LDA run on ZrO2:Sc (Pca2₁, 6.25% cation-site substitution, 1.56% of O sites vacant for charge balance), one Zr30Sc2O63 quasi-random supercell as a single-domain (001) film, equibiaxial strain of +3%, Voigt axes set with 1 on the long axis and 3 on the polarization vector counted from the fluorite structure (remark: not checked against measurements) finished: piezoelectric coefficient e33 = -2.41 C/m2, piezoelectric coefficient e31 = -2.71 C/m2, piezoelectric coefficient e32 = -2.02 C/m2, piezoelectric coefficient e15 = -0.55 C/m2, piezoelectric coefficient e24 = 0.50 C/m2
r²SCAN+rVV10 run on ZrO2:Nd (Pca2₁, 6.25% cation-site substitution, 1.56% of O sites vacant for charge balance), one Zr30Nd2O63 quasi-random supercell as a single-domain (111) film, equibiaxial strain of 0%, Voigt axes set with 1 on the long axis and 3 on the polarization vector counted from the fluorite structure (remark: not checked against measurements) finished: piezoelectric coefficient e33 = -1.67 C/m2, piezoelectric coefficient e31 = -1.51 C/m2, piezoelectric coefficient e32 = -1.90 C/m2, piezoelectric coefficient e15 = -0.24 C/m2, piezoelectric coefficient e24 = 0.71 C/m2
PBEsol run on wurtzite-type GaN with boron substituted on 16.7% of the cation sites, (0001)-oriented film at +1% biaxial strain, single Ga40B8N48 special quasirandom structure, monodomain (remark: not checked against measurements; linear only in small strains; functionals disagree widely) finished: piezoelectric coefficient e33 = 0.23 C/m2
LDA run on Si-doped wurtzite AlN with Si on 6.25% of cation sites and charge-compensating vacancies on 2.08% of cation sites, (0001)-oriented film at -2% biaxial strain, single Al44Si3N48 special quasirandom structure, monodomain (remark: not checked against measurements) finished: piezoelectric coefficient e33 = 1.31 C/m2, piezoelectric coefficient e31 = -0.76 C/m2, piezoelectric coefficient e15 = -0.52 C/m2, effective piezoelectric stress coefficient e31,f of a clamped film = -1.11 C/m2
PBEsol run on wurtzite AlN with Y on 8.33% of the cation sites, (0001) film at +1% biaxial strain, one quasi-random Al44Y4N48 cell, single domain (remark: not checked against measurements) finished: piezoelectric coefficient e33 = 2.02 C/m2, piezoelectric coefficient e31 = -0.65 C/m2, piezoelectric coefficient e15 = -0.29 C/m2, effective piezoelectric stress coefficient e31,f of a clamped film = -1.46 C/m2
r2SCAN run on cerium-doped ZrO2 in the polar Pca2_1 phase, Ce on 6.25% of cation sites, one Zr30Ce2O64 quasi-random supercell as a single-domain (001) film, equibiaxial strain of +2%, Voigt axes set with 1 on the long axis and 3 on the polarization vector counted from the fluorite structure (remark: not checked against measurements) finished: piezoelectric coefficient e33 = -2.23 C/m2, piezoelectric coefficient e31 = -3.42 C/m2, piezoelectric coefficient e32 = -2.29 C/m2, piezoelectric coefficient e15 = -0.59 C/m2, piezoelectric coefficient e24 = 0.53 C/m2
HSE06 run on Li and Si co-doped wurtzite AlN (8.33% and 16.7% of cation sites, respectively), fully relaxed, single Al36Si8Li4N48 SQS, single domain (remark: not checked against measurements) finished: piezoelectric coefficient e33 = 1.40 C/m2, piezoelectric coefficient e31 = -0.52 C/m2, piezoelectric coefficient e15 = -0.30 C/m2, effective piezoelectric stress coefficient e31,f of a clamped film = -0.90 C/m2
PBEsol run on polar orthorhombic ZrO2 (space group Pca2_1) with 3.12% of the cations replaced by Mg and 6.25% by Nb, cell and ions relaxed to zero stress, single Zr29Nb2MgO64 SQS cell, single-domain state, 1 along the long axis, 3 along P measured from the fluorite phase (remark: not checked against measurements) finished: piezoelectric coefficient e33 = -1.59 C/m2, piezoelectric coefficient e31 = -1.82 C/m2, piezoelectric coefficient e32 = -1.86 C/m2, piezoelectric coefficient e15 = -0.29 C/m2, piezoelectric coefficient e24 = 0.81 C/m2
r²SCAN+rVV10 run on polar orthorhombic (Pca21) Hf0.5Zr0.5O2 with Al on 6.25% of the cation sites, compensating vacancies on 1.56% of the O sites and uncompensated vacancies on 1.56% of the O sites, stress-free, one quasi-random Hf15Zr15Al2O62 cell, single domain, axis 1 the long one and 3 along the polarization as counted from fluorite (remark: not checked against measurements) finished: piezoelectric coefficient e33 = -1.56 C/m2, piezoelectric coefficient e31 = -1.85 C/m2, piezoelectric coefficient e32 = -1.49 C/m2, piezoelectric coefficient e15 = -0.44 C/m2, piezoelectric coefficient e24 = 0.84 C/m2
PBEsol run on wurtzite-type Al0.67Sc0.33N with gallium substituted on 16.7% of the cation sites, (0001)-oriented film at +1% biaxial strain, single Al24Sc16Ga8N48 special quasirandom structure, monodomain (remark: not checked against measurements) finished: piezoelectric coefficient e33 = 2.84 C/m2, piezoelectric coefficient e31 = -0.71 C/m2, piezoelectric coefficient e15 = -0.20 C/m2, effective piezoelectric stress coefficient e31,f of a clamped film = -2.79 C/m2
PBEsol run on wurtzite Al0.67Sc0.33N with Si on 2.08% of the cation sites and C on 2.08% of the anion sites, stress-free, one quasi-random Al31Sc16SiCN47 cell, single domain (remark: not checked against measurements) finished: piezoelectric coefficient e33 = 2.72 C/m2, piezoelectric coefficient e31 = -0.80 C/m2, piezoelectric coefficient e15 = -0.24 C/m2, effective piezoelectric stress coefficient e31,f of a clamped film = -2.73 C/m2
LDA run on ZrO2:Gd (Pca2₁, 6.25% cation-site substitution, 1.56% of O sites vacant for charge balance), one Zr30Gd2O63 quasi-random supercell as a single-domain (111) film, equibiaxial strain of +1%, Voigt axes set with 1 on the long axis and 3 on the polarization vector counted from the fluorite structure (remark: not checked against measurements) finished: piezoelectric coefficient e33 = -0.64 C/m2, piezoelectric coefficient e31 = 0.36 C/m2, piezoelectric coefficient e32 = -1.45 C/m2, piezoelectric coefficient e15 = 0.11 C/m2, piezoelectric coefficient e24 = 0.97 C/m2
r2SCAN run on wurtzite GaN with La on 16.7% of the cation sites, (0001) film at -2% biaxial strain, one quasi-random Ga40La8N48 cell, single domain (remark: not checked against measurements) finished: piezoelectric coefficient e33 = 0.56 C/m2, piezoelectric coefficient e31 = -0.65 C/m2, piezoelectric coefficient e15 = -0.56 C/m2, effective piezoelectric stress coefficient e31,f of a clamped film = -0.85 C/m2
LDA run on polar orthorhombic (Pca21) HfO2 with Ti on 25% of the cation sites, stress-free, one quasi-random Hf24Ti8O64 cell, single domain, axis 1 the long one and 3 along the polarization as counted from fluorite (remark: not checked against measurements) finished: piezoelectric coefficient e33 = -1.57 C/m2, piezoelectric coefficient e31 = -2.37 C/m2, piezoelectric coefficient e32 = -1.90 C/m2, piezoelectric coefficient e15 = -0.47 C/m2, piezoelectric coefficient e24 = 0.94 C/m2
PBEsol run on wurtzite GaN with In on 16.7% of the cation sites, (0001) film at 0% biaxial strain, one quasi-random Ga40In8N48 cell, single domain (remark: not checked against measurements) finished: piezoelectric coefficient e33 = 0.84 C/m2, piezoelectric coefficient e31 = -0.46 C/m2, piezoelectric coefficient e15 = -0.32 C/m2, effective piezoelectric stress coefficient e31,f of a clamped film = -0.69 C/m2
PBEsol run on wurtzite Al0.67Sc0.33N with La on 8.33% of the cation sites, stress-free, one quasi-random Al28Sc16La4N48 cell, single domain (remark: not checked against measurements) finished: piezoelectric coefficient e33 = 2.55 C/m2, piezoelectric coefficient e31 = -0.65 C/m2, piezoelectric coefficient e15 = -0.44 C/m2, effective piezoelectric stress coefficient e31,f of a clamped film = -2.23 C/m2
PBEsol run on oxygen-deficient ferroelectric o-phase ZrO2 (Pca2_1), uncompensated, O-site vacancy fraction 1.56%, zero stress, Zr32O63 supercell, single domain, axis 1 ∥ long axis, axis 3 ∥ P (fluorite reference) (remark: not checked against measurements) finished: piezoelectric coefficient e33 = -1.74 C/m2, piezoelectric coefficient e31 = -1.46 C/m2, piezoelectric coefficient e32 = -1.77 C/m2, piezoelectric coefficient e15 = -0.24 C/m2, piezoelectric coefficient e24 = 0.77 C/m2
PBEsol run on Zn and Ti co-doped wurtzite AlN (8.33% and 8.33% of cation sites, respectively), (0001)-oriented film at +3% biaxial strain, single Al40Zn4Ti4N48 special quasirandom structure, monodomain (remark: not checked against measurements) finished: piezoelectric coefficient e33 = 2.73 C/m2, piezoelectric coefficient e31 = -0.46 C/m2, piezoelectric coefficient e15 = -0.11 C/m2, effective piezoelectric stress coefficient e31,f of a clamped film = -1.87 C/m2
LDA run on Ca and Si co-doped wurtzite GaN (8.33% and 8.33% of cation sites, respectively), (0001)-oriented film at +2% biaxial strain, single Ga40Ca4Si4N48 special quasirandom structure, monodomain (remark: not checked against measurements) finished: piezoelectric coefficient e33 = 1.17 C/m2, piezoelectric coefficient e31 = -0.26 C/m2, piezoelectric coefficient e15 = -0.23 C/m2, effective piezoelectric stress coefficient e31,f of a clamped film = -0.64 C/m2
r²SCAN+rVV10 run on polar orthorhombic HfO2 (space group Pca2_1) with 3.12% of the cations replaced by Y and 3.12% by Nb, cell and ions relaxed to zero stress, single Hf30YNbO64 SQS cell, single-domain state, 1 along the long axis, 3 along P measured from the fluorite phase (remark: not checked against measurements) finished: piezoelectric coefficient e33 = -1.42 C/m2, piezoelectric coefficient e31 = -1.68 C/m2, piezoelectric coefficient e32 = -1.49 C/m2, piezoelectric coefficient e15 = -0.24 C/m2, piezoelectric coefficient e24 = 0.67 C/m2
r2SCAN run on wurtzite-type AlN with gallium substituted on 33.3% of the cation sites, fully relaxed, single Al32Ga16N48 SQS, single domain (remark: not checked against measurements) finished: piezoelectric coefficient e33 = 1.15 C/m2, piezoelectric coefficient e31 = -0.51 C/m2, piezoelectric coefficient e15 = -0.31 C/m2, effective piezoelectric stress coefficient e31,f of a clamped film = -0.80 C/m2
r²SCAN+rVV10 run on ZrO2:Sr (Pca2₁, 6.25% cation-site substitution, 3.12% of O sites vacant for charge balance), one Zr30Sr2O62 quasi-random supercell as a single-domain (111) film, equibiaxial strain of -2%, Voigt axes set with 1 on the long axis and 3 on the polarization vector counted from the fluorite structure (remark: not checked against measurements; functionals disagree widely) finished: piezoelectric coefficient e33 = -1.86 C/m2
r2SCAN run on polar orthorhombic (Pca21) HfO2 with Be on 3.12% of the cation sites and compensating vacancies on 1.56% of the O sites, (001) film at -2% biaxial strain, one quasi-random Hf31BeO63 cell, single domain, axis 1 the long one and 3 along the polarization as counted from fluorite (remark: not checked against measurements) finished: piezoelectric coefficient e33 = -0.94 C/m2, piezoelectric coefficient e31 = -0.99 C/m2, piezoelectric coefficient e32 = -1.49 C/m2, piezoelectric coefficient e15 = 0.01 C/m2, piezoelectric coefficient e24 = 0.73 C/m2
LDA run on wurtzite-type Al0.67Sc0.33N with lanthanum substituted on 16.7% of the cation sites, (0001)-oriented film at 0% biaxial strain, single Al24Sc16La8N48 special quasirandom structure, monodomain (remark: not checked against measurements) finished: piezoelectric coefficient e33 = 2.36 C/m2, piezoelectric coefficient e31 = -0.76 C/m2, piezoelectric coefficient e15 = -0.55 C/m2, effective piezoelectric stress coefficient e31,f of a clamped film = -2.26 C/m2